clean W(110) surface, reaction HfCl4 → HfCl3* + Cl* at a full inhibitor layer of 3-hexyne (bound by hexyne → C6H9* + ½ H2; 3.4 per nm²), less one molecule per cell,, 1.48 nm² supercell, gas pressure 10 Pa
functional: transition-state theory on r2SCAN+rVV10
remark: not checked against measurements; from a constrained structure, not a true saddle; the top may be a constrained point on the way into the layer; with estimated vibrations
Arrhenius activation energy for reaction from the adsorbed state (250 °C): 0.10 eV
log10(A / s⁻¹) for the reaction from the adsorbed state at 250 °C: 11.6